Computed values

We ran HSE06 ΔSCF on r²SCAN+rVV10 geometries on an N atom (bonded to 2 C and Hf, and to Hf of the surface; N-C 1.47 to 1.48 Å, N-Hf 2.52 Å, N-surface Hf 2.18 Å) of intact adsorbed HfCp(NMe2)3 on bare, unpassivated (001) surface of the monoclinic polymorph of HfO2 (adsorption density 0.95 nm⁻²) (remark: its lab check passed, but had no case like this; the surface is metastable, as it has a lower form; partly dissociated, with a bond stretched by over 18%; a bond of the surface opens) and found that its N 1s BE (vs. E_vac of the adsorbate-free surface, one-point calibration to experiment) is 403.68 eV.
When the recoil ejection of H from the surface of bare low-quartz SiO2(0001), reconstructed with surface siloxane bridges, plus 3.5 added HCl per nm² (1.44 nm² slab at 0 K, outermost H launched along the outward normal, 1 bond to substrate O) is calculated with HSE06 on r²SCAN geometries (remark: not checked against measurements), the rigid dissociation energy for loss of neutral H (no atoms relaxed) is 5.48 eV.